crystal & symmetry & case & method & remark & result \\
\hline
(110)-oriented HfNbMnCo surface & #216 & film thickness 8.7 Å & r2SCAN+rVV10 & doubtful: it includes the strain energy of another functional's geometry & γ_surf 2.5 J/m^2 \\
Ge3As2P & #12 & 2D slab, 2-layer & HSE06+D3(BJ) & - & calculated energy gap 1.6 eV \\
La2Au3Zn6 & #157 & neutral Au on the La site, supercell of 33 atoms & r2SCAN+D4 & - & density of electronic states g(E) within roughly 0.4 eV on either side of the Fermi level 0.477 states/eV per atom \\
CsKPdH4 & I-4m2 & (100) surface, 6.1 Å film & PBEsol & - & electron affinity 1.5 eV \\
Li3IrO4 & #2 & Mg at the Li position (site 1 of 2), 1 of 18 replaced & r2SCAN+D3(BJ)-ATM & - & calculated largest energy gap near the Fermi level 0.523 eV; calculated gap between the highest occupied and lowest unoccupied levels 0.000 eV \\
ordered InSe0.75S0.25 & - & Ga at the In position (site 1 of 4) in a sheet, 6.25% Ga-doped & r2SCAN+D4 & - & electron affinity 4.2 eV \\
Mg6RhAg & C2/m & Au substituting for Mg (13-fold site), 1 in 24 & PBEsol & - & density of electronic states g(E) within roughly 0.4 eV on either side of the Fermi level 0.352 states/eV per atom \\
Mo2Ni & I4/mcm & (101) surface, 7.4 Å film & r2SCAN & - & γ_surf 2.8 J/m^2 \\